At the r²SCAN-L level, BaSrRh2O6 (space group P3m1) (+2.4% biaxial strain in the (0001) plane) shows a density of electronic states g(E) within roughly 0.2 eV on either side of the Fermi level of 0.625 states/eV per atom, a strain energy of 6.445 meV/atom and a mean in-plane normal stress in the tension-positive convention of 3.335 GPa.

According to revTPSS, Ga5Bi2AsSb2 (space group I-4m2) has a density of electronic states g(E) within roughly 0.2 eV on either side of the Fermi level of 0.038 states/eV per atom.

According to r2SCAN meta-GGA, orthorhombic Sc<sub>2</sub>AgZn (space group Pmma, no. 51) has a density of electronic states g(E) within roughly 0.2 eV on either side of the Fermi level of 0.693 states/eV per atom.

According to r2SCAN meta-GGA, cubic Sr<sub>2</sub>ScAuS<sub>6</sub> (space group Fm-3m, no. 225) has a density of electronic states g(E) within roughly 0.2 eV on either side of the Fermi level of 0.535 states/eV per atom.

At the r2SCAN meta-GGA level, tetragonal Mn<sub>4</sub>CoAl<sub>5</sub> (space group P4/mmm, no. 123) shows a density of electronic states g(E) within roughly 0.2 eV on either side of the Fermi level of 0.457 states/eV per atom, a spin polarization around the Fermi energy of -35.25 % and a max. atomic spin moment m<sub>s</sub> of 2.834 Bohr magnetons.

At the HSE06 hybrid DFT level, orthorhombic HfCuGa<sub>2</sub> (space group Cmcm, no. 63) shows a density of electronic states g(E) within roughly 0.2 eV on either side of the Fermi level of 0.362 states/eV per atom.

At the r2SCAN meta-GGA level, orthorhombic WTe<sub>3</sub> (space group Cmcm, no. 63) (applied [001]–[100] shear of +5.4%) shows a density of electronic states g(E) within roughly 0.2 eV on either side of the Fermi level of 0.369 states/eV per atom.

According to DFT (PBEsol), tetragonal Co<sub>2</sub>Ni<sub>3</sub>Al<sub>3</sub> (space group P4/mmm, no. 123) has a density of electronic states g(E) within roughly 0.2 eV on either side of the Fermi level of 1.009 states/eV per atom.

At the r²SCAN+D3(BJ) level, orthorhombic Nb<sub>2</sub>TiN<sub>3</sub> (space group Immm, no. 71) (-1.5% isotropic strain within the (100) plane) shows a density of electronic states g(E) within roughly 0.2 eV on either side of the Fermi level of 0.410 states/eV per atom, a strain energy of 8.757 meV/atom and a mean in-plane normal stress in the tension-positive convention of -9.405 GPa.

At the GFN1-xTB (tight binding) level, 1T-niobium disulfide (space group P-3m1, no. 164) (under 1.5 GPa pressure) shows a density of electronic states g(E) within roughly 0.2 eV on either side of the Fermi level of 1.077 states/eV per atom and a mean carrier speed at the Fermi energy of 2.173 10⁵ m/s.

According to DFT-LDA, trigonal CaMgCo<sub>2</sub>Si<sub>2</sub> (space group P-3m1, no. 164) has a density of electronic states g(E) within roughly 0.2 eV on either side of the Fermi level of 0.726 states/eV per atom and a max. atomic spin moment m<sub>s</sub> of 0.000 Bohr magnetons.

According to r2SCAN meta-GGA, tetragonal Co<sub>3</sub>Mo<sub>2</sub>Al (space group P4/mmm, no. 123) has a density of electronic states g(E) within roughly 0.2 eV on either side of the Fermi level of 0.410 states/eV per atom, a VRH shear modulus G of 142.6 GPa, a Hill Young's modulus E<sub>H</sub> of 359.9 GPa, a stiffness matrix element C11 of 478.3 GPa, a stiffness matrix element C12 of 120.6 GPa and a stiffness matrix element C13 of 169.2 GPa.

According to r2SCAN meta-GGA, orthorhombic MoAg (space group Pmma, no. 51) (using the MoPt cell parameters) has a density of electronic states g(E) within roughly 0.2 eV on either side of the Fermi level of 0.684 states/eV per atom and a mean carrier speed at the Fermi energy of 4.600 10⁵ m/s.

According to r2SCAN meta-GGA, tetragonal MgRePd<sub>6</sub> (space group I4mm, no. 107) has a density of electronic states g(E) within roughly 0.2 eV on either side of the Fermi level of 0.765 states/eV per atom.

According to DFT (PBEsol), hexagonal Mo<sub>4</sub>AlRuN<sub>2</sub> (space group P-6m2, no. 187) ([11-20] axis strained uniaxially by -1.5%) has a density of electronic states g(E) within roughly 0.2 eV on either side of the Fermi level of 0.620 states/eV per atom, a strain energy of 2.015 meV/atom and an axial stress under uniaxial loading (tensile positive) of -3.878 GPa.

According to DFT (PBEsol), SrCa4Mg (space group P4/mmm) has a density of electronic states g(E) within roughly 0.2 eV on either side of the Fermi level of 1.156 states/eV per atom, a VRH shear modulus G of 7.55 GPa, a Hill Young's modulus E<sub>H</sub> of 19.92 GPa, a stiffness matrix element C11 of 25.11 GPa, a stiffness matrix element C12 of 14.70 GPa and a stiffness matrix element C13 of 16.79 GPa.

According to rMS-RPBEl, tetragonal Pt<sub>5</sub>NiPdSi<sub>2</sub> (space group I-4m2, no. 119) (+0.5% isotropic strain within the (001) plane) has a density of electronic states g(E) within roughly 0.2 eV on either side of the Fermi level of 0.678 states/eV per atom.

At the HSE06 hybrid DFT level, hexagonal Y<sub>3</sub>CoAl<sub>3</sub>Si<sub>2</sub> (space group P-62m, no. 189) (applied [0001]–[1-100] shear of +3%) shows a density of electronic states g(E) within roughly 0.2 eV on either side of the Fermi level of 0.188 states/eV per atom, a strain energy of 5.709 meV/atom and a stress in shear of 3.267 GPa.

According to WC, tetragonal Y<sub>5</sub>NiSe<sub>4</sub> (space group I4/m, no. 87) has a density of electronic states g(E) within roughly 0.2 eV on either side of the Fermi level of 0.662 states/eV per atom.

According to PBEsol+SOC, CoPtNi2Al4 (space group P4mm) has a density of electronic states g(E) within roughly 0.2 eV on either side of the Fermi level of 0.430 states/eV per atom, a max. atomic spin moment m<sub>s</sub> of 0.424 Bohr magnetons and a maximum magnitude of the site-projected orbital moment of 0.016 Bohr magnetons.

According to vdW-DF-cx, monoclinic ordered Ga<sub>1.5</sub>Al<sub>0.5</sub>NAs (space group Pm, no. 6) (+2% (001) biaxial strain, out-of-plane dimension fixed) has a density of electronic states g(E) within roughly 0.2 eV on either side of the Fermi level of 0.029 states/eV per atom.

According to HSE06 hybrid DFT, orthorhombic TaCoNi (space group Cmcm, no. 63) has a density of electronic states g(E) within roughly 0.2 eV on either side of the Fermi level of 0.422 states/eV per atom, a VRH shear modulus G of 98.45 GPa, a Hill Young's modulus E<sub>H</sub> of 261.3 GPa, a ν<sub>VRH</sub> of 0.327, a longitudinal sound velocity v<sub>l</sub> (polycrystalline) of 5.417 km/s and an aggregate shear-wave velocity V<sub>S</sub> of 2.745 km/s.

At the SG4 level, orthorhombic NbW<sub>2</sub>Pt<sub>2</sub>Al<sub>4</sub> (space group C222, no. 21) (under 4 GPa pressure) shows a density of electronic states g(E) within roughly 0.2 eV on either side of the Fermi level of 0.703 states/eV per atom.

At the HSE12s level, orthorhombic MoPt<sub>2</sub> (space group Immm, no. 71) (under 8 GPa pressure) shows a density of electronic states g(E) within roughly 0.2 eV on either side of the Fermi level of 0.481 states/eV per atom and a mean carrier speed at the Fermi energy of 6.568 10⁵ m/s.

According to HSE06 hybrid DFT, CoPd5Si3 (space group I-4m2) has a density of electronic states g(E) within roughly 0.2 eV on either side of the Fermi level of 0.201 states/eV per atom.

At the r2SCAN meta-GGA level, cubic IrSi<sub>2</sub> (space group Fm-3m, no. 225) shows a density of electronic states g(E) within roughly 0.2 eV on either side of the Fermi level of 0.296 states/eV per atom, a mean carrier speed at the Fermi energy of 8.969 10⁵ m/s, a VRH shear modulus G of 25.83 GPa, a Hill Young's modulus E<sub>H</sub> of 74.26 GPa, a stiffness matrix element C11 of 217.1 GPa and a stiffness matrix element C12 of 189.4 GPa.

According to vdW-DF2, cubic Cd<sub>3</sub>PbTe<sub>4</sub> (space group Pm-3m, no. 221) has a density of electronic states g(E) within roughly 0.2 eV on either side of the Fermi level of 0.512 states/eV per atom.

At the SCAN+rVV10 level, rhombohedral Mg<sub>2</sub>LaAu<sub>2</sub>Ga<sub>2</sub> (space group R-3m, no. 166) (using the Mg<sub>2</sub>HfAu<sub>2</sub>Ga<sub>2</sub> cell parameters) shows a density of electronic states g(E) within roughly 0.2 eV on either side of the Fermi level of 0.479 states/eV per atom.

At the rev-vdW-DF2 level, Pd3TeSSe4 (space group No. 156) ((0001)-plane biaxial strain: +0.5%) shows a density of electronic states g(E) within roughly 0.2 eV on either side of the Fermi level of 0.449 states/eV per atom, a strain energy of 0.421 meV/atom and a mean in-plane normal stress in the tension-positive convention of 0.638 GPa.

According to DFT (PBEsol), cubic Nb<sub>3</sub>W<sub>5</sub> (space group Im-3m, no. 229) has a density of electronic states g(E) within roughly 0.2 eV on either side of the Fermi level of 0.465 states/eV per atom.

At the HISS+SOC level, orthorhombic Sr<sub>4</sub>AuZn<sub>3</sub> (space group Pmm2, no. 25) (-3% isotropic strain within the (001) plane) shows a density of electronic states g(E) within roughly 0.2 eV on either side of the Fermi level of 0.651 states/eV per atom.

According to PBEsol+SOC, hexagonal VCrCo<sub>6</sub> (space group P-6m2, no. 187) has a density of electronic states g(E) within roughly 0.2 eV on either side of the Fermi level of 0.985 states/eV per atom.